Simulation summary

Within RPBE//rev-vdW-DF2, the reaction MoO2(acac)2(g) + 6 SiH4(g) → Mo(s) + 10/3 CH3CCH(g) + 6 SiO(g) + 37/3 H2(g) (acac: acetylacetonate) (remark: this method missed its lab check, putting depositions too far uphill) is found to have a reaction energy without zero-point or thermal corrections of 12.43 eV, a Δ<sub>r</sub>G at 200 °C, p<sub>i</sub> = 1 bar for every gas of 1.67 eV, a Δ<sub>r</sub>G at 300 °C, p<sub>i</sub> = 1 bar for every gas of -0.35 eV and a Δ<sub>r</sub>G at 400 °C, p<sub>i</sub> = 1 bar for every gas of -2.38 eV.
The band of the antisymmetric N-C stretch of CH3 bonded to N (one mode per cell) at the reacting site after the step N-H* + Mo(NtBu)2(NMe2)2 → N-Mo(NtBu)2(NMe2)* + HNMe2 on β-Si<sub>3</sub>N<sub>4</sub>(0001) surface terminated with 6.0 NH<sub>2</sub> and 6.0 NH per nm² (cell area 1.5 nm²) was studied in rev-vdW-DF2 (remark: such values missed their lab check in r2SCAN+rVV10; the product may have lower forms), where its harmonic normal-mode frequency equals 1155 1/cm.
Within HISS, Sn on Ga's site next to a vacancy of Ga in InGaZnO4 [P2/m] (with its cations ordered, net spin 1 μB at charge +1 and 2 μB at charge 0, in a metastable form at charge +1) (remark: may be a broken-symmetry spin state; one charge is never the lowest (negative U); the spin is unsure; such values missed their lab check) is found to have a PL FWHM (0 K, electron capture, initial charge +1) of 0.51 eV.
Ge on Si's site next to interstitial Cu in diamond cubic Si [Fd-3m] (charge 0, spin 1/2, about C2v symmetry, nucleus: Ge with 4 Si at 2.39 to 2.44 Å and 1 Cu at 2.79 Å, part of the defect, 2.79 Å from the atom with the most spin) was studied in DD-PBE0 on HSE06 geometries (remark: probably depends on the cell's size; the isotropic part lacks core polarization), where its a<sub>iso</sub>(⁷³Ge) equals -17.1 MHz and its anisotropic ⁷³Ge hyperfine coupling constant b (A∥ = a + 2b) equals -0.06 MHz.